First-principles data

With r²SCAN+rVV10, we obtain for a surface Ru atom (bonded to 9 Ru, and to N of the adsorbate; level with the adsorbate-free surface's top heavy atom; one of 2 alike) beside the adsorbed product of the step NMe2* → MeN=CH2* + H* (earlier: NMe2 is adsorbed alone) on bare Ru(0001) (coverage 0.99 per nm²) (remark: the product may have lower forms) a length of the shortest ruthenium–ruthenium bond of 2.59 Å, a maximum bond distance r_max(Ru–Ru) of 2.77 Å and a ruthenium–nitrogen bond distance to the adsorbate of 2.09 Å.